Computed values

Task: estimate the revPBE result for hexagonal-diamond germanium (+1% axial strain in the [11-20] direction).
Answer: frequency of the lowest Γ-point optical mode (negative values denote imaginary frequencies) 52.73 cm-1

Task: estimate the PET-OMat-S+D3(BJ) (machine-learned potential) result for HfO2 in P42/nmc.
Answer: bulk modulus B 187 GPa
As measured, HfO2 (PbCl2 type, Pnma) has a bulk modulus of 340 GPa.

Task: estimate the PBEsol result for monoclinic AlGaO6Sc2 in Cm, monoclinic (keeping the In2GaAlO6 lattice).
Answer: effective mass of electrons 0.49 mₑ

Q: What does GW (G0W0@PBE) give for wurtzite cadmium(II) selenide in P6_3mc, hexagonal?
A: The theoretical VBM–CBM gap is 1.31 eV.
Measurements on it find a band gap of 1.75 eV (wurtzite, 298 K).

Q: What does PET-OMAD-S (machine-learned potential) give for a sheet of Au2SO4 (aurous sulfate)?
A: The average in-plane Young's modulus of the sheet is 32.16 N/m.

Task: estimate the GW (G0W0@PBEsol) result for tetragonal AlBN2 in P-4m2, tetragonal (ε_biax = -2.4% in the (001) plane).
Answer: theoretical VBM–CBM gap 4.61 eV

Task: estimate the PW91 result for monoclinic C2Ge4Si5Sn in Pm, monoclinic (remark: doubtful: it includes the strain energy of another functional's geometry).
Answer: formation enthalpy 0.28 eV atom⁻¹

Q: What does SevenNet-l3i5 (machine-learned potential) give for Fe5Co3Ni2 in Cmmm (+1% biaxial strain in the (001) plane)?
A: The strain energy per atom is 1.299 meV per atom and the mean biaxial stress (tension positive) is 1.762 GPa.

Task: estimate the PBE result for PbMoO2S in P4/mmm.
Answer: electronic DOS in a window of about ±0.2 eV centered on the Fermi energy 0.538 states/eV per atom

Q: What does PBE give for rhombohedral SiC (carborundum) in R-3m, rhombohedral?
A: The theoretical minimum direct energy gap is 1.829 eV.
Measurements on SiC (3C, F-43m) find a smallest direct gap of 5.8 eV (X5v-X1c critical point transition, assigned with band calculation, reflectivity).

Q: What does PBEsol give for a sheet of BrFeNiP (+0.8% in-plane uniaxial strain perpendicular to the shortest lattice vector)?
A: The transverse in-plane strain ε_trans is -0.194 %.

Q: What does PBE+U give for cubic Mn2O7Os2 in Fd-3m, cubic?
A: The highest spin magnetic moment among all atomic sites is 4.610 Bohr magnetons.

Q: What does PET-OMat-S+D3(BJ) (machine-learned potential) give for orthorhombic HgSTeZn in Pmm2, orthorhombic (sheared by +4.5% between the [100] and [001] axes) (remark: without LO-TO splitting)?
A: The highest optical phonon frequency at Γ is 245 cm-1.

Task: estimate the SevenNet-l3i5 (machine-learned potential) result for Ge3Sn3N8 in R-3m (-2% biaxial strain in the (11-20) plane).
Answer: strain energy per atom 11.19 meV per atom and mean biaxial stress (tension positive) -7.614 GPa

Task: estimate the r2SCAN result for monoclinic La2MnO6V in P2_1/c, monoclinic.
Answer: highest spin magnetic moment among all atomic sites 4.380 Bohr magnetons

Task: estimate the PBE result for trigonal PbSe2Zn in P3m1, trigonal (remark: without LO-TO splitting).
Answer: highest optical phonon frequency at Γ 191 cm-1

Q: What does PBEsol give for orthorhombic As3Co4Na4P in Pmm2, orthorhombic?
A: The electronic DOS in a window of about ±0.4 eV centered on the Fermi energy is 0.683 states/eV per atom.

Q: What does LDA give for a sheet of GeS (germanium(II) sulfide) (in-plane εxx = εyy = -1.2%)?
A: The harmonic mean of the directional hole effective masses is 0.582 mₑ.

Task: estimate the PBE result for tetragonal AuFePd6 in P4/mmm, tetragonal (ε_biax = +1.5% in the (110) plane).
Answer: theoretical VBM–CBM gap 0.00 eV

Task: estimate the MACE-MPA-0 (machine-learned potential) result for ilmenite-type ZnGeO3 in R-3.
Answer: average volume per atom 10.3 A^3/atom

Task: estimate the r2SCAN result for rock-salt vanadium(IV) carbide in Fm-3m, cubic.
Answer: formation enthalpy -0.59 eV atom⁻¹
In the lab, it shows a formation enthalpy of -100.9 kJ/mol, or -0.5229 eV/atom (298 K).

Task: estimate the PET-OMat-S (machine-learned potential) result for cubic CdLi2Pd in Fm-3m, cubic (remark: without LO-TO splitting).
Answer: highest optical phonon frequency at Γ 384 cm-1

Task: estimate the PBEsol result for orthorhombic AuCoVY in Amm2, orthorhombic (at p = 2.5 GPa).
Answer: theoretical VBM–CBM gap 0.00 eV

Task: estimate the PBEsol result for La2MgSnO6 in P4/mmm.
Answer: calculated density 6.789 g/cc, mean NN distance 2.119 Å, a 3.971 Å, c lattice constant 8.015 Å and average of the 6 shortest interatomic distances from the Mg site 1.989 Å